BEEF-vdW gives HfPt<sub>6</sub>Y (space group Cmmm) (Cmmm order) (remark: doubtful: it includes the strain energy of another functional's geometry) a relative energy vs. P4/mmm ordering of 6.050 meV per atom.
DFT (LDA) gives Pb4SSeTe2 (space group I4/mmm) (remark: doubtful: it includes the strain energy of another functional's geometry) a relative energy vs. P4/mmm ordering of -14.93 meV per atom.
DFT (LDA) predicts that InN<sub>2</sub>Zr (space group R-3m) (remark: doubtful: it includes the strain energy of another functional's geometry) has a relative energy vs. P4/mmm ordering of 32.08 meV per atom.
DFT (LDA) gives ordered Ba<sub>0.75</sub>Ca<sub>0.25</sub>S (space group Pmma) (remark: doubtful: it includes the strain energy of another functional's geometry) a relative energy vs. P4/mmm ordering of -2.192 meV per atom.
DFT-HSE06 gives GaPd<sub>6</sub>Zr (space group Cmmm) (Cmmm order) (remark: doubtful: it includes the strain energy of another functional's geometry) a relative energy vs. P4/mmm ordering of 30.16 meV per atom.
WC predicts that Ca<sub>3</sub>PbSe<sub>4</sub> (space group Imma) (remark: doubtful: it includes the strain energy of another functional's geometry) has a relative energy vs. P4/mmm ordering of 0.118 meV per atom.
DFT-r2SCAN gives ordered Sr<sub>0.5</sub>Ca<sub>0.5</sub>Bi<sub>3</sub> (space group Cmmm) (Cmmm order) (remark: doubtful: it includes the strain energy of another functional's geometry) a relative energy vs. P4/mmm ordering of 0.099 meV per atom.
vdW-DF-cx gives La<sub>3</sub>Mg<sub>4</sub>Sr (space group I4/mmm) (remark: doubtful: it includes the strain energy of another functional's geometry) a relative energy vs. P4/mmm ordering of -4.703 meV per atom.
vdW-DF predicts that Al<sub>3</sub>NbRu<sub>4</sub> (space group I4/mmm) (remark: doubtful: it includes the strain energy of another functional's geometry) has a relative energy vs. P4/mmm ordering of 19.33 meV per atom.
DFT (LDA) predicts that GdZn2SiGe (space group P4/nmm) (remark: doubtful: it includes the strain energy of another functional's geometry) has a relative energy vs. P4/mmm ordering of 5.987 meV per atom.
DFT-HSE06 predicts that KAcCl4 (space group R-3m) has a relative energy vs. P4/mmm ordering of 19.30 meV per atom.
DFT (LDA) predicts that CaS<sub>2</sub>Sn (space group R-3m) (remark: doubtful: it includes the strain energy of another functional's geometry) has a relative energy vs. P4/mmm ordering of 49.37 meV per atom.
DFT (LDA) predicts that Fe<sub>2</sub>Hf<sub>3</sub>Ni (space group I4/mmm) (I4/mmm order with 67% unlike pairs) (remark: doubtful: it includes the strain energy of another functional's geometry) has a relative energy vs. P4/mmm ordering of 2.551 meV per atom.
DFT-r2SCAN predicts that HfMn<sub>2</sub>Ta (space group I4<sub>1</sub>/amd) (remark: doubtful: it includes the strain energy of another functional's geometry) has a relative energy vs. P4/mmm ordering of 5.395 meV per atom.
PET-MAD-S 1.6 (machine-learned potential) predicts that RhTi<sub>3</sub>W<sub>2</sub> (space group I4/mmm) (I4/mmm order with 56% unlike pairs) has a relative energy vs. P4/mmm ordering of 21.89 meV per atom.
DFT (LDA) gives ordered Ba<sub>0.25</sub>Ca<sub>0.75</sub>Se (space group Imma) (remark: doubtful: it includes the strain energy of another functional's geometry) a relative energy vs. P4/mmm ordering of -4.857 meV per atom.